Calculated properties

rVV10 run on ordered PtS0.6SeTe0.4 in P3m1, no. 156, substitutional As on the S site (site 3 of 3), 1/9 substitution finished: energy of substitution = 0.28 eV
DFT-r2SCAN run on B3 beryllium selenide, substitutional Ag on the Be site, 1/27 substitution finished: energy of substitution = 3.03 eV